film of P6₃/mmc Ta₂AlC(0001) on Fd-3m MgIn₂S₄(100) by r2SCAN+rVV10 with HSE06 band edges (remark: this method failed a lab check: a barrier's change between two metals on one substrate) -> φ_Bn -0.06 eV, φ_Bp 2.79 eV
SiO₂(111) (α-cristobalite structure)–In(101) interface by r2SCAN+rVV10 with HSE06 band edges -> φ_Bn 2.25 eV
film of WN on InAlP₂(001) by r2SCAN with HSE06 band edges (remark: this method failed its lab check) -> φ_Bn 1.06 eV, φ_Bp 1.17 eV
Ir(111) on AlPO4(10−12) (berlinite structure) by r2SCAN+rVV10 with HSE06 band edges -> φ_Bn 3.61 eV
film of Pm-3m Ni₃Si(110) on Pnma Cd₂GeAs₄(001) by r2SCAN+rVV10 with HSE06 band edges (remark: this method failed a lab check: a barrier's change between two metals on one substrate) -> φ_Bn 0.63 eV, φ_Bp 0.10 eV
film of Pm-3m TbHg(111) on 6H SiC(0001)B by r2SCAN+rVV10 with HSE06 band edges (remark: this method failed a lab check: a barrier's change between two metals on one substrate; 4f levels left out) -> φ_Bn 1.71 eV, φ_Bp 1.20 eV
1L BiOI/Pt₃Sn(111) interface by r2SCAN+rVV10 with HSE06 band edges (remark: this method failed a lab check: a barrier's change between two contacts, against spectra) -> φ_Bn -0.053 eV
monolayer Bi2Se3 on graphite by r2SCAN+rVV10 with HSE06 band edges (remark: this method failed a lab check: a barrier's change between two contacts, against spectra) -> φ_Bn -0.701 eV
film of P-31m Ta₂N(10-10) on I-43d Bi₄Si₃O₁₂(100) by r2SCAN+rVV10 with HSE06 band edges (remark: this method failed a lab check: a barrier's change between two metals on one substrate) -> φ_Bn 1.92 eV
1L Bi₂Se₃/WSi₂(110) interface by r2SCAN+rVV10 with HSE06 band edges (remark: the sheet didn't stay whole; this method failed a lab check: a barrier's change between two contacts, against spectra) -> φ_Bn -0.782 eV
film of Y₅Ge₃ on In₂AsP(110) by r2SCAN with HSE06 band edges (remark: this method failed its lab check) -> φ_Bn -0.04 eV, φ_Bp 0.79 eV
1L PbI₂/VSe₂ interface by r2SCAN+rVV10 with HSE06 band edges (remark: this method failed a lab check: a barrier's change between two contacts, against spectra) -> φ_Bn 0.847 eV
film of P6₃/mmc CuS(0001) on P-3m1 HfS₂(0001) by r2SCAN+rVV10 with HSE06 band edges (remark: this method failed a lab check: a barrier's change between two metals on one substrate) -> φ_Bn 0.25 eV, φ_Bp 1.60 eV
LiGaO₂(100) (β-NaFeO2 structure)–TiN(001) interface by r2SCAN+rVV10 with HSE06 band edges -> φ_Bn 0.94 eV
film of Tm on Ga₂AsSb(001) by r2SCAN with HSE06 band edges (remark: this method failed a lab check: a barrier's change between two contacts on one III–V crystal; this method failed a lab check: a barrier's change between two nitrides or other such compounds on Si or Ge; 4f levels left out) -> φ_Bn -0.17 eV, φ_Bp 0.58 eV
a-Nb₀.₈Ba₀.₂O₂.₂/1L WS₂ insulator-semiconductor interface by r2SCAN with hybrid band edges (remark: a learned potential made the glass; this method failed its lab check) -> CBO (Nb₀.₈Ba₀.₂O₂.₂ relative to WS₂) 0.61 eV
a-Sc₀.₇Nb₀.₃O₁.₈/Si insulator-semiconductor interface by r2SCAN with hybrid band edges (remark: a learned potential made the glass; this method failed its lab check) -> CBO (Sc₀.₇Nb₀.₃O₁.₈ relative to Si) 0.415 eV
film of TaIr on CdZnTe₂(110) by r2SCAN with HSE06 band edges (remark: this method failed its lab check) -> φ_Bn 0.23 eV
film of Fm-3m HoAs(100) on Fm-3m PbF₂(110) by r2SCAN+rVV10 with HSE06 band edges (remark: this method failed a lab check: a barrier's change between two metals on one substrate; 4f levels left out) -> φ_Bn 0.82 eV
film of Sn on InGaAs₂(001) by r2SCAN with HSE06 band edges (remark: this method failed a lab check: a barrier's change between two contacts on one III–V crystal; this method failed a lab check: a barrier's change between two nitrides or other such compounds on Si or Ge) -> φ_Bn 0.01 eV, φ_Bp 0.51 eV
1L BiOBr/1T-TaS₂ interface by r2SCAN+rVV10 with HSE06 band edges (remark: this method failed a lab check: a barrier's change between two contacts, against spectra) -> φ_Bn 0.285 eV
film of P6₃/mmc Ti₂InN(0001) on Fm-3m PbSe(100) by r2SCAN+rVV10 with HSE06 band edges (remark: this method failed a lab check: a barrier's change between two metals on one substrate) -> φ_Bn 0.04 eV, φ_Bp 0.12 eV
a-Hf₀.₉Si₀.₁O₁.₄₅N₀.₃₆/4H-SiC insulator-semiconductor interface by r2SCAN with hybrid band edges (remark: a learned potential made the glass; this method failed a lab check: barrier for electrons) -> CBO (Hf₀.₉Si₀.₁O₁.₄₅N₀.₃₆ relative to 4H-SiC) 0.575 eV
1L Bi₂Te₃/Co(0001) interface by r2SCAN+rVV10 with HSE06 band edges (remark: this method failed a lab check: a barrier's change between two contacts, against spectra) -> φ_Bn -1.013 eV, φ_Bp 1.451 eV
film of Ti on InAlAs₂(001) by r2SCAN with HSE06 band edges (remark: this method failed a lab check: a barrier's change between two contacts on one III–V crystal; this method failed a lab check: a barrier's change between two nitrides or other such compounds on Si or Ge) -> φ_Bn 0.58 eV, φ_Bp 0.78 eV
film of P6₃mc MoN(10-10) on P4/nmm BiOF(001) by r2SCAN+rVV10 with HSE06 band edges (remark: this method failed a lab check: a barrier's change between two metals on one substrate) -> φ_Bn 0.11 eV
film of I4₁md NbAs(001) on Pnma SrGd₂O₄(001) by r2SCAN+rVV10 with HSE06 band edges (remark: this method failed a lab check: a barrier's change between two metals on one substrate; 4f levels left out) -> φ_Bn 2.52 eV, φ_Bp 2.57 eV
film of Fddd TiSi₂(010) on P2₁/c Bi₂O₃(10-1) by r2SCAN+rVV10 with HSE06 band edges (remark: this method failed a lab check: a barrier's change between two metals on one substrate) -> φ_Bn 0.84 eV
film of I4/mmm MoSi₂(001) on Fm-3m PbS(100) by r2SCAN+rVV10 with HSE06 band edges (remark: this method failed a lab check: a barrier's change between two metals on one substrate) -> φ_Bn 0.06 eV
film of P6₃/mcm Ti₅Si₃(10-10) on C2/c BiVO₄(010) by r2SCAN+rVV10 with HSE06 band edges (remark: this method failed a lab check: a barrier's change between two metals on one substrate) -> φ_Bn 0.22 eV
a-Si₀.₈Ti₀.₂O₂/1L MoSe₂ insulator-semiconductor interface by r2SCAN with hybrid band edges (remark: a learned potential made the glass; this method failed its lab check) -> CBO (Si₀.₈Ti₀.₂O₂ relative to MoSe₂) 1.491 eV
monolayer BiOI on TiS2 by r2SCAN+rVV10 with HSE06 band edges (remark: this method failed a lab check: a barrier's change between two contacts, against spectra) -> φ_Bn 0.932 eV